Task: estimate the r2SCAN meta-GGA result for In in Cmcm.
Answer: electronic DOS at the Fermi energy 0.44 per eV per atom

Task: estimate the r2SCAN meta-GGA result for hexagonal Yb3Ge5 in P-62m.
Answer: (ρλ)_max (worst transport axis) 24.9 ×10⁻¹⁶ Ω m²

Q: What does r2SCAN+rVV10 give for triclinic C30H26N4S4 in P-1?
A: The S 3p orbital occupancy per atom is 3.9 and the occupied S 3p band center relative to the valence band maximum is -2.77 eV.

Task: estimate the r2SCAN meta-GGA result for Ti6Ga5Al in C2/m.
Answer: ω_p 4.47 eV, Fermi-surface rms average of v_F 4.34 ×10⁵ m/s, electrical resistivity times electron MFP 11.2 ×10⁻¹⁶ Ω m², lowest free-carrier plasma energy 4.01 eV, largest intraband plasma frequency 4.69 eV and resistivity–mean free path product along the best axis 10.2 ×10⁻¹⁶ Ω m²

Q: What does r2SCAN meta-GGA give for rhombohedral Zr6Ag7F31 in R-3?
A: The stiffness matrix element C15 is 1.6 GPa.

Task: estimate the r2SCAN meta-GGA result for β-Cu2V2O7 in C2/c.
Answer: stiffness matrix element C46 -9.7 GPa

Q: What does r2SCAN meta-GGA give for tetragonal In5La4Sr in P4/mmm?
A: The Sr-4d N(E_F) per eV per Sr atom is 0.42, the La-5d N(E_F) per eV per La atom is 0.62, the La-4f N(E_F) per eV per La atom is 0.067, the In-5s N(E_F) per eV per In atom is 0.040 and the In-5p N(E_F) per eV per In atom is 0.27.

Task: estimate the r2SCAN meta-GGA result for hexagonal In3RuY3Si2 in P-62m.
Answer: reflectance dip wavelength 560 nm and reflectance R(λ_dip) 45 %

Q: What does r2SCAN meta-GGA give for orthorhombic GaPd14Te in Amm2?
A: The nearest-neighbour Pd–Ga distance is 2.65 Å, the nearest-neighbour Pd–Te distance is 2.67 Å and the NN Pd–Pd separation is 2.69 Å.

Q: What does HSE06 hybrid DFT give for triclinic SnNiOS in P-1?
A: The theoretical smallest direct gap is 1.94 eV and the theoretical fundamental gap including spin–orbit effects is 1.53 eV.

Task: estimate the r2SCAN+rVV10 result for monoclinic C4H6O6Zn in P21/c.
Answer: average Bader charge of Zn 1.43 e, average Bader charge of H 0.47 e, average Bader charge of C 0.84 e and average Bader charge of O -1.27 e

Q: What does r2SCAN meta-GGA give for tetragonal MgSc2YC in P4/mmm?
A: The zz component of the Mg electric-field-gradient tensor in its principal axis system is -0.95 ×10²¹ V/m², the EFG asymmetry parameter η at the Mg site is 0.00, the magnitude of the Mg quadrupole coupling constant is 4.55 MHz, the highest nuclear quadrupole resonance frequency of magnesium is 1.37 MHz, the zz component of the C electric-field-gradient tensor in its principal axis system is 0.52 ×10²¹ V/m² and the EFG asymmetry parameter η at the C site is 0.00.